DFT results

[HSEsol] Au₂Ge₂BiSb (#6), -1% uniaxial deformation along [001] (remark: doubtful: it relaxed to a cell whose proportions differ from the given one's by over 8%): near-Fermi-level density of states (DOS, window half-width ≈ 0.2 eV) = 0.384 states/eV per atom, energy relative to the unstrained structure = 0.676 meV atom⁻¹, longitudinal stress in uniaxial tension (+) or compression (−) = -0.616 GPa